DFT results

Q: What does SevenNet-0 (machine-learned potential) give for ScGeSbTe4 in Cmme?
A: The volume is 30.9 Å³/atom.

Q: What does r²SCAN give for Au2ZnSiS4 in I-42m, no. 121 (at 4 gigapascals)?
A: The change in volume is -4.448 %.

Q: What does GGA-PBEsol give for ordered AgGa0.5Al0.5S2 in Aem2, no. 39?
A: The volume is 21.0 Å³/atom.

Q: What does GFN1-xTB (tight binding) give for ordered NiGe0.125Si0.875 in Pm, no. 6 (uniaxial [100] strain of +4.5%) (remark: doubtful: it relaxed to a cell whose proportions differ from the given one's by over 8%)?
A: The energy relative to the unstrained cell is 5.118 meV/atom and the uniaxial stress, positive in tension is 3.074 GPa.